Simulation summary

Compound & Case & Functional & Remark & log10(rate on Ru(0001) / rate on hydroxylated Si3N4) at 150 °C & log10(rate on Ru(0001) / rate on hydroxylated Si3N4) at 250 °C & log10(rate on Ru(0001) / rate on hydroxylated Si3N4) at 350 °C \\
\hline
bare Ru(0001) compared with β-Si3N4(0001) terminated by 6.0 OH and 6.0 NH groups per nm² & initial uptake of (ethylcyclopentadienyl)(pyrrolyl)ruthenium with no inhibitor, precursor supplied at 10 Pa & transition-state theory on r2SCAN+rVV10 (no better than guessing on published processes) & this method missed its lab check on sticking probabilities; first steps on ideal surfaces, not a film's selectivity; the slab has a lower form; this approach missed its lab check on selectivity; uptake on Ru(0001) may be too high & 11.8 & 9.6 & 8.1 \\